First-principles data

HSE06 on r2SCAN geometries run on a-InGaZnO₄ (cooling rate 270 K/ps), O atom (bonded to 2 Ga and 1 Zn; 3.13 Å from the defect) at an O vacancy (charge +2; the missing O was bonded to 2 In, 1 Ga and 1 Zn; nearest metals In at 2.3 Å, Zn at 2.5 Å, In at 3.0 Å, Ga at 3.3 Å and Ga at 3.4 Å) (remark: such values missed their lab check; a learned potential made the glass; includes a lasting rearrangement of the glass) finished: ¹⁷O QCC (C_Q) = 5.23 MHz